Formula	Space group	System	Functional	Remark	Result
NiCo4Ru	Amm2	-	DFT (r2SCAN)	-	near-Fermi-level density of states (DOS, window half-width ≈ 0.2 eV) 0.860 states/eV per atom; spin polarization ratio near the Fermi energy -43.69 %; largest atomic spin magnetic moment 1.991 μ_B
Cu2NiCo	P2/m	-	hybrid DFT (HSE06)	doubtful: it includes the strain energy of another functional's geometry	formation enthalpy 0.04 eV per atom
LaRbSe2	R-3m	(11-20) slab, 8.8 Å film	DFT (r2SCAN)	-	calculated smallest direct gap 2.617 eV
Sc2Mn3Al	R-3m	neutral Mn-on-Al antisite, 24-atom cell	DFT (r2SCAN)	doubtful	mean radial shift ⟨Δr⟩ of the defect's first neighbours (negative if inward) -0.021 Å; maximum host-atom displacement Δr_max 0.097 Å
Pd2Ni	I4/mmm	neutral H interstitial, 27-atom cell	DFT (r2SCAN)	doubtful: the cells may be in different spin or electronic states, so their differences needn't come from the stated change	near-Fermi-level density of states (DOS, window half-width ≈ 0.4 eV) 0.822 states/eV per atom; spin polarization ratio near the Fermi energy -59.28 %; largest atomic spin magnetic moment 1.142 μ_B
ZnRu4Ti5	P4/mmm	-	r2SCAN+rVV10	doubtful: it includes the strain energy of another functional's geometry	formation enthalpy -0.72 eV per atom
NiInO3	R3c	(11-20) slab, 10.4 Å film	PBEsol+U	-	magnetic moment 0.20 Bohr magnetons per atom
NiPdGe	P4/nmm	-	WC	-	near-Fermi-level density of states (DOS, window half-width ≈ 0.4 eV) 0.226 states/eV per atom
In5S7	C2/m	(110) slab, 7.2 Å film	DFT (r2SCAN)	-	calculated bandgap 0.27 eV
Zr2GaSb3	P-4m2	Pb substituting for Ga, 1 in 4	hybrid DFT (HSE06)	-	substitution energy 1.15 eV
Y6CSe5	C2/m	-	DFT (LDA)	doubtful: it includes the strain energy of another functional's geometry	formation enthalpy -1.78 eV per atom
Zr2Y3N4	P-3m1	neutral zirconium on the yttrium site (6-fold site), 36-atom cell	r2SCAN+D3(BJ)-ATM	-	near-Fermi-level density of states (DOS, window half-width ≈ 0.4 eV) 0.370 states/eV per atom
Pt4Co	I4/mmm	neutral platinum on the cobalt site, 25-atom cell, Co-rich	hybrid DFT (HSE06)	doubtful: it includes the strain energy of another functional's geometry	formation energy 1.20 eV
Ir6YGe3Si	P-6m2	neutral iridium interstitial, 33-atom cell	hybrid DFT (HSE06)	-	near-Fermi-level density of states (DOS, window half-width ≈ 0.4 eV) 0.280 states/eV per atom
CuPd6Ba2P	R-3m	(11-20) slab, 10.2 Å film	DFT (PBEsol)	-	specific surface energy 1.07 J/m²
WMoRh2	Pmm2	-	hybrid DFT (HSE06)	-	near-Fermi-level density of states (DOS, window half-width ≈ 0.4 eV) 0.628 states/eV per atom